Simulation summary

- HfFeNiSi2 (I-4m2, tetragonal), -1.6% strain applied along the [001] axis: r2SCAN meta-GGA mean density of states in a window of roughly ±0.2 eV centred on EF 0.513 states/eV per atom, E_strained − E_unstrained 3.174 meV/atom, uniaxial stress (+ tensile, − compressive) -4.465 GPa
- Mg3SnS4 (P4/mmm, tetragonal): GGA-PBEsol mean density of states in a window of roughly ±0.2 eV centred on EF 0.023 states/eV per atom, Voigt–Reuss–Hill shear modulus 42.77 GPa, Young's modulus E in the Hill approximation 106.8 GPa, second-order elastic constant C11 123.9 GPa, second-order elastic constant C12 55.59 GPa, second-order elastic constant C13 31.66 GPa
- TiMn2Ga (Fm-3m), +2.4% biaxial strain in the (001) plane, other dimensions held: GGA-PBEsol (remark: doubtful) mean density of states in a window of roughly ±0.2 eV centred on EF 0.571 states/eV per atom, average electron speed at the Fermi level 1.820 10⁵ m/s, spin polarization ratio near the Fermi energy -80.55 %, largest local spin magnetic moment μ_spin 1.838 μB, E_strained − E_unstrained 17.13 meV/atom, mean in-plane normal stress in the tension-positive convention 8.640 GPa
- Co2MnSn (Fm-3m): HSE06 hybrid DFT mean density of states in a window of roughly ±0.2 eV centred on EF 0.579 states/eV per atom, spin polarization ratio near the Fermi energy -62.89 %, largest local spin magnetic moment μ_spin 4.089 μB [experiment: ordered moment 3.6 μB (L2_1, for Mn)]
- Pt3TeS5 (Cm, monoclinic): vdW-DF-C09 mean density of states in a window of roughly ±0.2 eV centred on EF 0.154 states/eV per atom
- LaLuPt2 (Amm2, orthorhombic): optB86b-vdW mean density of states in a window of roughly ±0.2 eV centred on EF 0.604 states/eV per atom, average electron speed at the Fermi level 4.851 10⁵ m/s
- SnSi2CGe2 (Imm2, orthorhombic): HSE06 hybrid DFT mean density of states in a window of roughly ±0.2 eV centred on EF 0.093 states/eV per atom
- Ni4BC (P4/mmm), on the lattice of Ag4BC: OFR2 mean density of states in a window of roughly ±0.2 eV centred on EF 0.537 states/eV per atom
- Na2AgInSe2 (P-6m2): r2SCAN meta-GGA mean density of states in a window of roughly ±0.2 eV centred on EF 0.130 states/eV per atom
- Au4AgIn (C2/m, monoclinic): SOGGA mean density of states in a window of roughly ±0.2 eV centred on EF 0.322 states/eV per atom
- LaPtIn3 (I4mm, tetragonal): HSE06 hybrid DFT mean density of states in a window of roughly ±0.2 eV centred on EF 0.401 states/eV per atom
- Hf3CO2 (Immm), -2% biaxial strain in the (001) plane: HISS+SOC mean density of states in a window of roughly ±0.2 eV centred on EF 0.199 states/eV per atom, E_strained − E_unstrained 13.81 meV/atom, mean in-plane normal stress in the tension-positive convention -9.065 GPa
- Mo2WB2 (P4/mbm, tetragonal): GGA-PBEsol mean density of states in a window of roughly ±0.2 eV centred on EF 0.467 states/eV per atom, Voigt–Reuss–Hill shear modulus 184.6 GPa, Young's modulus E in the Hill approximation 466.9 GPa, second-order elastic constant C11 582.5 GPa, second-order elastic constant C12 190.2 GPa, second-order elastic constant C13 224.7 GPa
- Ba2AuO4 (I4/mmm, tetragonal): vdW-DF3-opt2 mean density of states in a window of roughly ±0.2 eV centred on EF 0.094 states/eV per atom
- W3Ir5 (Amm2, orthorhombic): MS-PBEl mean density of states in a window of roughly ±0.2 eV centred on EF 0.526 states/eV per atom
- RuB (ruthenium monoboride) (Immm, orthorhombic): r2SCAN+SOC mean density of states in a window of roughly ±0.2 eV centred on EF 0.295 states/eV per atom, average electron speed at the Fermi level 6.455 10⁵ m/s